At the GGA-PBEsol level, Ag2Li2OI2 [I4/mmm] shows an electron effective mass m* of 0.23 m_e.

At the DFT-LDA level, ordered Sc₀.₅In₀.₅N [C2/m, no. 12] (-0.8% [001] uniaxial strain) shows an electron effective mass m* of 0.16 m_e.

According to r²SCAN, Ba2PbTiO6 [Pmm2] (-3.6% uniaxial strain along [100], other dimensions held) has an electron effective mass m* of 0.28 m_e.

According to r²SCAN, LaBiSc2O6 [P-3m1] (on the lattice of LaYSc2O6) has an electron effective mass m* of 0.53 m_e.

At the r²SCAN level, ordered Cd₀.₂₅Zn₀.₇₅O [P-4m2, no. 115] shows an electron effective mass m* of 0.13 m_e.

At the PBE+D3(BJ) level, WMoSe₂Te₂ [P-6m2, no. 187] (+1.5% equibiaxial strain in (0001), other strain components zero) shows an electron effective mass m* of 0.66 m_e.

According to GLLB-SC, CaMg₃H₈ [Immm, no. 71] (under 1.5 GPa) has an electron effective mass m* of 0.66 m_e.

At the PW91 level, SrCaSn2O6 [P4/mmm] shows an electron effective mass m* of 0.19 m_e.

According to r²SCAN, WMoS₃Te [P2₁/m, no. 11] (remark: doubtful) has an electron effective mass m* of 0.58 m_e.

According to GGA-PBE, ScBiO₃ [R3c, no. 161] (remark: doubtful) has an electron effective mass m* of 0.73 m_e.

At the GGA-PBEsol level, manganese monosulfide [R-3m, no. 166] shows an electron effective mass m* of 0.71 m_e.

According to LAK, silver perrhenate [I4₁/a, no. 88] has an electron effective mass m* of 1.12 m_e.

According to DFT-LDA, cadmium(II) sulfide [P6₃mc, no. 186] has an electron effective mass m* of 0.10 m_e. Experiment gives CdS (phase not stated) an electron mass of 0.21 m_e (weighted average over directions).

According to GGA-PBEsol, alpha-cristobalite silicon dioxide (-1.2% [100] uniaxial strain) has an electron effective mass m* of 0.54 m_e. In the lab, SiO2 (amorphous) shows an electron mass of 0.5 m_e (film, tunnelling effective mass, thermally grown thin oxide, Fowler-Nordheim tunnelling).

At the GGA-PBE level, Pb₄GeSeTe₄ [R3m, no. 160] (+1.6% isotropic strain within the (0001) plane) (remark: doubtful: the gap is so narrow that the bands may be inverted) shows an electron effective mass m* of 0.47 m_e.

At the PBE+D4 level, SrZnAsF [P4/nmm, no. 129] shows an electron effective mass m* of 0.22 m_e.

At the r²SCAN level, NaLiTe [P4/nmm, no. 129] shows an electron effective mass m* of 0.46 m_e.

According to GGA-PBE, La₅ScO₉ [R3, no. 146] has an electron effective mass m* of 1.21 m_e.

At the PBE+D3(BJ) level, ordered Hf₀.₇₅Zr₀.₂₅S₂ [P2/m, no. 10] (lattice fixed to that of Hf₃TiS₈) (remark: doubtful) shows an electron effective mass m* of 0.48 m_e.

According to SCAN, a 2D sheet of InGaSeTe (biaxial strain ε∥ = +1.2%) has an electron effective mass m* of 0.17 m_e.

According to DFT-LDA, SnSi₂Ge₃ [Imm2, no. 44] (remark: doubtful: the gap is so narrow that the bands may be inverted) has an electron effective mass m* of 0.25 m_e.

According to r²SCAN, cristobalite-type boron phosphate has an electron effective mass m* of 0.56 m_e.

According to mBJ, ordered Si₀.₅Ge₀.₅O₂ [P2₁/c, no. 14] has an electron effective mass m* of 0.41 m_e.

At the GGA-PBEsol level, Sr₂TiSnO₆ [Fm-3m, no. 225] (+1% isotropic strain within the (001) plane) (remark: doubtful) shows an electron effective mass m* of 3.01 m_e.